First-principles data

scalar-relativistic Hartree-Fock gives an isolated pair of neutral Ge and Pt atoms (lowest electronic state found, head-on collision, by centre-of-mass energy) (remark: not checked against measurements) a distance of closest approach at 1000 eV of 0.674 Å and a distance of closest approach at 3000 eV of 0.499 Å.
LAK on r²SCAN geometries predicts that an O atom (bonded to 4 In; 3.01 Å from the defect) at an O vacancy (charge +2; the missing O was bonded to 3 In; nearest metals In at 2.2 Å, In at 2.3 Å, In at 2.3 Å, In at 3.6 Å and In at 3.6 Å) in amorphous In-Ga mixed oxide with a molar In-to-Ga ratio of 3:1 (remark: such values missed their lab check; a learned potential made the glass) has an oxygen-17 quadrupolar coupling C_Q of 2.93 MHz.
r2SCAN gives wurtzite Al0.75Sc0.25N with germanium substituted on 6.25% of cation sites and a compensating cation-vacancy concentration of 2.08% of cation sites (unstressed, disorder represented by a single Al32Sc12Ge3N48 quasirandom cell) (remark: the same calculation in HSE06 missed its lab check) a calculated electronic band gap (counting any defect levels) of 3.08 eV.
LAK ΔSCF on r²SCAN geometries gives a Zn atom (with a share of the trapped electrons; neighbours O at 1.98, 2.00 and 2.09 Å; nearest metal In at 2.58 Å; 1.82 Å from the defect) at an O vacancy (charge 0; the missing O was bonded to 3 In and 1 Zn; nearest metals In at 1.7 Å, Zn at 1.8 Å, In at 2.2 Å, In at 3.0 Å and In at 3.3 Å) in amorphous In-Zn mixed oxide with a molar In-to-Zn ratio of 2:1 (remark: not checked against measurements; a learned potential made the glass; it may ionize in a larger cell) a Zn 2p core-level binding energy shift relative to the Zn average in the defect-free film of -0.10 eV.
ωB97M-V without VV10//ωB97X-D3(BJ) gives gaseous Sc(NCO)3 (name: tris(isocyanato)scandium) (remark: not checked against measurements) an isotropic static electronic polarizability of 15.3 Å³.
RPBE//rev-vdW-DF2 gives N(CH3)3* → CH3N(CH2)CH3* + H* on the Al-terminated Al3Ta(110) surface an E_a from the adsorbed reactant of 1.65 eV and an energy of the activated complex relative to the reactant in the gas phase of 1.36 eV.
LDA gives wurtzite AlN alloyed with Sc at 25% of the cation sites ((0001) growth plane, +2% biaxial strain, one quasi-random Al36Sc12N48 simulation cell, free of domain walls) (remark: not checked against measurements) an e33 of 3.25 C/m², an e31 of -0.76 C/m², an e15 of -0.16 C/m² and a piezoelectric modulus e31,f of a laterally clamped film of -3.22 C/m².
optB86b-vdW on r²SCAN geometries predicts that tungsten substituting for copper in tetragonal copper dialuminide in I4/mcm (remark: not checked against measurements) has a W impurity formation energy, referenced to bulk W and bulk Cu of 1.67 eV.
r²SCAN-D4//ωB97X-D3(BJ) predicts that the gas-phase dissociative electron attachment e⁻ + TeCl(SMe) → Te(SMe) + Cl⁻ (remark: not checked against measurements) has an E_th (thermochemical, 0 K) of -0.97 eV.
PBE0-D3(BJ)//ωB97X-D3(BJ) predicts that dissociative electron attachment to gas-phase GaH2(PH3) yielding GaH(PH3)⁻ + H (remark: not checked against measurements) has an E_th (thermochemical, 0 K) of 1.65 eV.
PBEsol predicts that a single ruthenium atom adsorbed on the Al/Ru-terminated (112) face of Ru2Al3 in the Os2Al3 structure (lowest-energy termination, no surface reconstruction) (remark: the same calculation in r2SCAN missed its lab check on pure metals' adatoms; this ideal face wouldn't be stable in equilibrium; uses lower magnetic states in which it wasn't relaxed) has a migration energy along [-110] of 1.41 eV and a diffusion activation energy Q = E_f + E_m along [-110], stoichiometric crystal at 300 °C of 2.57 eV.
optB88-vdW//rev-vdW-DF2 predicts that Cl* on Al/Ni-terminated NiAl(110) (remark: the same calculation in rev-vdW-DF2 missed its lab check) has an adsorption energy ΔE_ads (exothermic negative) of -3.29 eV and an energy of formation from HCl(g) and H2(g) of -1.08 eV.
LAK on r²SCAN geometries gives an O atom (neighbours Ga at 1.87 Å (which has 4 O), Ga at 1.88 Å (5 O), Ga at 2.02 Å (5 O); 2.95 Å from the defect) at an O vacancy holding one H (charge 0; as H on metal; the missing O was bonded to 3 Ga; nearest metals Ga at 1.9 Å, Ga at 2.0 Å, Ga at 3.0 Å, Ga at 3.0 Å and Ga at 3.0 Å) in Ga2O3 in the amorphous state (remark: a learned potential made the glass; this form is never the stable one in HSE06) a local s spin magnetization inside the PAW sphere of 0.006 electrons and a p component of the local spin magnetization in the PAW sphere of 0.061 electrons.
r²SCAN + Boltzmann transport with a constant mean free path predicts that hexagonal Cu2 La1 Mg1 in P63/mmc (structure optimized with r2SCAN) (remark: this method missed its lab check; so anisotropic that a polycrystal's value can lie far from the mean) has an ordinary low-field Hall coefficient R_H for B ∥ a at 295 K (negative for electrons) of 2.33 ×10⁻¹⁰ m³/C, an ordinary Hall coefficient R_0 in the low-field limit (T = 295 K, H ∥ c, negative for electrons) of 0.474 ×10⁻¹⁰ m³/C and a directional mean of the ordinary Hall coefficient for ω_cτ ≪ 1 at 295 K (R_H < 0 for electrons) of 1.71 ×10⁻¹⁰ m³/C.
HSE06 gives interstitial carbon in monoclinic hafnium oxide (lowest-energy structure taken separately for each charge) (remark: the supercell may bias an open shell's anisotropy; not checked against measurements) a lowest principal value of the force dipole tensor at defect charge q = +1, Fermi level at the top of the valence band (positive when it dilates the crystal) of 1.2 eV, a median eigenvalue of P_ij for q = +1 and E_F = E_v (positive = lattice expansion) of 6.1 eV and a largest elastic dipole eigenvalue at charge +1, Fermi energy at the valence-band maximum (positive if the lattice expands) of 11.2 eV.
r²SCAN+rVV10 predicts that the reaction HfCp(NMe2)3 → C11H22HfN3* + H* (by C-H scission; HfCp(NMe2)3 = (cyclopentadienyl)tris(dimethylamido)hafnium) at a full inhibitor layer of hexafluoroacetylacetone (enol) (bound by Hhfac → C5HO2F6* + ½ H2; 2.5 per nm²) on Ru (0001), bare (A = 1.57 nm² per cell) (remark: not checked against measurements; an unconfirmed saddle; the inhibitors move aside, over an unknown barrier) has a ΔE_TS (vs. separated reactants) of -0.14 eV, a transition-state energy relative to the adsorbed state of 0.70 eV and a shift of the transition-state energy by the inhibitor, inhibited less uninhibited surface, each at its best site of 2.92 eV.
ωB97X-D3(BJ) gives gaseous GaClBr⁻ (singlet, anion of: bromochlorogallium) a zero-point energy of 0.035 eV.
LAK on r²SCAN geometries gives heavily germanium-doped InP (F-43m, 1.2×10²¹ dopant atoms/cm³ on 6.25% of the indium sites) (periodic dopant array, charge state q = 0, cell fixed to the undoped r2SCAN+rVV10 lattice, no SOC) (remark: not checked against measurements; its carriers are neither clearly free nor bound) a ΔE_V on doping (host-core aligned) of -0.057 eV, an unfolded weight at the valence band edge E_v of 98 %, a Ge contribution to the valence band maximum of 0.7 % and a valence band edge spin splitting (minority minus majority) of 0.029 eV.
PBEsol ΔSCF on r²SCAN+rVV10 geometries gives a surface N atom (bonded to 2 H and Si, and to O of the adsorbate; level with the adsorbate-free surface's top heavy atom) beside adsorbed atomic O on (0001) surface of β-Si3N4 with NH2 and NH coverages of 6.0 and 6.0 nm⁻² (θ = 0.67 nm⁻²) (remark: its lab check passed, but had no case like this; at best metastable, as a reacted form is lower) an E_B(N 1s) (adsorbate-free surface E_vac = 0, calibrated to one experimental line) of 405.54 eV and a binding energy offset of the nitrogen 1s photoemission peak from the substrate's own peak of 4.99 eV.
transition-state theory on HSE06-D3(BJ)//r²SCAN+rVV10 predicts that the reaction SiHCl3(g) → SiHCl2* + Cl* (dissociative adsorption) at the two atoms of one dimer (bare Si and bare Si) on Si0.75Ge0.25(001)-2×1 with co-adsorbed H on surrounding sites (A = 2.41 nm² per surface cell) (remark: r2SCAN+rVV10 missed its lab check on barriers; one random arrangement of the alloy) has a lg(k/s⁻¹), adsorbed state → TS, at 800 °C of 11.1 and a lg(k/s⁻¹), adsorbed state → TS, at 1000 °C of 11.2.
scalar-relativistic r²SCAN gives a free pair of neutral sodium and antimony atoms (lowest electronic state identified) a HOMO energy at 0.2 Å of -1.43 eV, a HOMO energy at 0.25 Å of -1.78 eV, a HOMO energy at 0.3 Å of -3.36 eV, a HOMO energy at 0.35 Å of -5.88 eV, a HOMO energy at 0.4 Å of -5.97 eV and a HOMO energy at 0.45 Å of -5.46 eV.
a mean-field microkinetic model on optB88-vdW//rev-vdW-DF2 (worse than guessing on published processes) gives thermal ALD of Rh on Rh(211) from Rh(C2H4)2Cp, then O3, then H2 (doses: 10 Pa for 2 s then 100 Pa for 10 s then 100 Pa for 10 s, with 5 s purges) (remark: this model missed its lab check; every site acts as a step edge in the model; the precursor already loosens a ligand as it lands; the model has no sink for the precursor's carbon, so any that stays limits growth; no sign that the precursor is stable; saturation is unsure, as dense layers rebuild the surface) a high-temperature end of the ALD window for a scan from 50 to 400 °C of 400 °C.
r²SCAN+rVV10 predicts that the reaction Si-O + H2 → Si-H + H-O of one molecule with one Si-O bond in fluorosilicate glass (SiOF) with 7% F (modelled as Si36F8O68) (at one 1.63 Å bond picked for a low product, with the attacked Si bonded to 4 O, and the leaving O to 2 Si at an angle of 123° to the bond, with the molecule beside it, before it reacts) (remark: the glass is a bond-switching model) has a q_Bader(attacked Si) of 3.26 e, a Bader charge q(O) of the leaving atom of -1.63 e, a Bader charge of the molecule's attacking hydrogen of 0.00 e and a partial charge (Bader) on the transferred H of 0.01 e.
LAK on r²SCAN geometries gives a Ga atom (bonded to 4 O at 1.78 to 1.85 Å) in amorphous Ga-Zn mixed oxide with a molar Ga-to-Zn ratio of 1:1 (sample 1, generated by quenching, no defect introduced) (remark: such values missed their lab check; a learned potential made the glass) a ⁷¹Ga quadrupolar coupling constant C_Q of -15.4 MHz.